optB88-vdW//rev-vdW-DF2 predicts that the reaction H2* → 2 H* on Ru(0001) precovered with 1.3 PhEt per nm² (1.59 nm² cell, PhEt: ethylbenzene) (remark: the same calculation in rev-vdW-DF2 missed its lab check on clean surfaces' barriers) has a forward activation barrier from the adsorbed reactant of 0.08 eV, a reverse reaction barrier with respect to separately adsorbed products of 0.73 eV and an ETS relative to the gas-phase reactant of -0.33 eV.

RPBE//rev-vdW-DF2 gives AlI* → Al* + I* on Mo(111) (remark: the saddle is mainly another motion than the bond's breaking) a forward activation barrier from the adsorbed reactant of 0.09 eV and an ETS relative to the gas-phase reactant of -3.20 eV.